Simulation summary

- C10H6N2O2 (P-1): r2SCAN+rVV10 energy above hull 382 meV/atom, cohesive energy 5.34 eV/atom, density 1.49 g/cm³
- Cs2ThI5Cl (I4mm): r2SCAN + spin-orbit coupling valence spin splitting 0.00 meV, valence spin splitting coefficient α 0.12 eV Å, conduction spin splitting 0.00 meV
- Nd2CuO4 (Cmce): r2SCAN shifted to the HSE06 gap refractive index at long wavelengths 2.17, electronic permittivity 4.70, refractive index at 589 nm 2.25, birefringence at long wavelengths 0.224, birefringence at 589 nm 0.307, Abbe number 17
- Ti3Nb2C4 (C2/m): r²SCAN elastic constant (C44) 153 GPa, elastic constant (C55) 136 GPa, elastic constant (C66) 145 GPa, elastic constant (C15) 29.8 GPa, elastic constant (C25) -4.4 GPa, elastic constant (C35) 37.0 GPa